Calculated properties

When a Zn atom (bonded to 4 O; to 5 O without the defect; 2.61 Å from the defect) at an O vacancy holding one H (charge +1; as H on metal; the missing O was bonded to 1 In, 1 Ga and 2 Zn; nearest metals Ga at 1.9 Å, Zn at 2.0 Å, In at 2.3 Å, Zn at 2.6 Å and Ga at 3.5 Å) in a-InGaZnO₄ (low density, 5.53 g/cc) is calculated with HSE06 on r²SCAN geometries (remark: such values missed their lab check; a learned potential made the glass), the ⁶⁷Zn quadrupole coupling constant (C_Q) is -8.8 MHz.